Simulation summary

* Sr$_{5}$AuZn$_{2}$ (space group I4/mcm, No. 140): r2SCAN meta-GGA shear modulus 11.3 GPa, Young's modulus (Y) 29.3 GPa, Poisson ratio (ν) 0.30, theoretical density 4.60 g/cm³, B 25.0 GPa, universal anisotropy index (5G_V/G$_{R}$ + K$_{V}$/K$_{R}$ − 6) 0.01
* SrAg2SnSe3S (space group P1): r2SCAN+rVV10 shear modulus 14.2 GPa, Young's modulus (Y) 38.0 GPa, Poisson ratio (ν) 0.34, theoretical density 5.58 g/cm³, B 38.0 GPa, universal anisotropy index (5G_V/G$_{R}$ + K$_{V}$/K$_{R}$ − 6) 0.75
* Cu$_{5}$In$_{2}$S$_{7}$ (space group C2, No. 5): r2SCAN meta-GGA shear modulus 24.0 GPa, Young's modulus (Y) 65.4 GPa, Poisson ratio (ν) 0.36, theoretical density 4.71 g/cm³, B 80.6 GPa, universal anisotropy index (5G_V/G$_{R}$ + K$_{V}$/K$_{R}$ − 6) 1.3
* ordered Ba$_{0.25}$Sr$_{0.5}$Ca$_{0.25}$S (space group P2/m, No. 10): r2SCAN+rVV10 shear modulus 33.9 GPa, Young's modulus (Y) 84.0 GPa, Poisson ratio (ν) 0.24, theoretical density 3.62 g/cm³, B 53.6 GPa, universal anisotropy index (5G_V/G$_{R}$ + K$_{V}$/K$_{R}$ − 6) 0.61
* HfTaB$_{4}$ (space group Immm, No. 71): r2SCAN meta-GGA shear modulus 233 GPa, Young's modulus (Y) 549 GPa, Poisson ratio (ν) 0.18, theoretical density 11.8 g/cm³, B 285 GPa, universal anisotropy index (5G_V/G$_{R}$ + K$_{V}$/K$_{R}$ − 6) 0.21
* C$_{14}$H$_{9}$IN$_{2}$ (space group P$\bar{1}$, No. 2): r2SCAN+rVV10 shear modulus 4.3 GPa, Young's modulus (Y) 11.6 GPa, Poisson ratio (ν) 0.35, theoretical density 1.91 g/cm³, B 11.7 GPa, universal anisotropy index (5G_V/G$_{R}$ + K$_{V}$/K$_{R}$ − 6) 3.0
* BaSrMnZn2As2O2 (space group I4mm): r2SCAN meta-GGA shear modulus 43.0 GPa, Young's modulus (Y) 107 GPa, Poisson ratio (ν) 0.25, theoretical density 5.90 g/cm³, B 66.4 GPa, universal anisotropy index (5G_V/G$_{R}$ + K$_{V}$/K$_{R}$ − 6) 0.41
* BaMgF$_{4}$ (space group Cmcm, No. 63): r2SCAN meta-GGA shear modulus 34.4 GPa, Young's modulus (Y) 86.7 GPa, Poisson ratio (ν) 0.26, theoretical density 4.63 g/cm³, B 57.0 GPa, universal anisotropy index (5G_V/G$_{R}$ + K$_{V}$/K$_{R}$ − 6) 0.90 [experimental value: BaMgF4 (orthorhombic, Cmc21): shear modulus = 33.18 GPa (293 K, Hill average of single-crystal constants, ultrasonic pulse), Poisson's ratio = 0.269 (293 K, Hill average of measured single-crystal constants, ultrasonic pulse), density = 4.539 g/cm³ (293 K, X-ray density), bulk modulus = 60.65 GPa (293 K, adiabatic, Hill average of measured single-crystal constants, ultrasonic pulse)]
* CaSbAsO$_{6}$ (space group P$\bar{3}$1c, No. 163): r2SCAN meta-GGA shear modulus 63.8 GPa, Young's modulus (Y) 163 GPa, Poisson ratio (ν) 0.27, theoretical density 4.94 g/cm³, B 107 GPa, universal anisotropy index (5G_V/G$_{R}$ + K$_{V}$/K$_{R}$ − 6) 1.0
* Ti$_{5}$InBi$_{2}$ (space group I4/mcm, No. 140): r2SCAN meta-GGA shear modulus 55.7 GPa, Young's modulus (Y) 143 GPa, Poisson ratio (ν) 0.29, theoretical density 8.23 g/cm³, B 110 GPa, universal anisotropy index (5G_V/G$_{R}$ + K$_{V}$/K$_{R}$ − 6) 0.29
* MgAg$_{6}$Al (space group P4/mmm, No. 123): r2SCAN meta-GGA shear modulus 28.3 GPa, Young's modulus (Y) 77.5 GPa, Poisson ratio (ν) 0.37, theoretical density 8.51 g/cm³, B 99.2 GPa, universal anisotropy index (5G_V/G$_{R}$ + K$_{V}$/K$_{R}$ − 6) 3.4
* Ti$_{2}$CrPt (space group P4/mmm, No. 123): r2SCAN meta-GGA shear modulus 73.8 GPa, Young's modulus (Y) 194 GPa, Poisson ratio (ν) 0.31, theoretical density 9.68 g/cm³, B 170 GPa, universal anisotropy index (5G_V/G$_{R}$ + K$_{V}$/K$_{R}$ − 6) 0.10
* Y$_{4}$AgZnAl$_{2}$ (space group R$\bar{3}$m, No. 166): r2SCAN meta-GGA shear modulus 40.1 GPa, Young's modulus (Y) 100 GPa, Poisson ratio (ν) 0.25, theoretical density 5.12 g/cm³, B 67.5 GPa, universal anisotropy index (5G_V/G$_{R}$ + K$_{V}$/K$_{R}$ − 6) 0.73
* Ti$_{2}$Nb$_{2}$Ir (space group I4/mmm, No. 139): r2SCAN meta-GGA shear modulus 62.4 GPa, Young's modulus (Y) 168 GPa, Poisson ratio (ν) 0.35, theoretical density 9.66 g/cm³, B 182 GPa, universal anisotropy index (5G_V/G$_{R}$ + K$_{V}$/K$_{R}$ − 6) 0.19
* ScHfCuGa (space group F$\bar{4}$3m, No. 216): r2SCAN meta-GGA shear modulus 44.2 GPa, Young's modulus (Y) 117 GPa, Poisson ratio (ν) 0.33, theoretical density 8.42 g/cm³, B 112 GPa, universal anisotropy index (5G_V/G$_{R}$ + K$_{V}$/K$_{R}$ − 6) 1.6
* CeNI (space group P4/nmm, No. 129): r2SCAN+rVV10 shear modulus 27.1 GPa, Young's modulus (Y) 65.7 GPa, Poisson ratio (ν) 0.21, theoretical density 6.36 g/cm³, B 27.9 GPa, universal anisotropy index (5G_V/G$_{R}$ + K$_{V}$/K$_{R}$ − 6) 3.8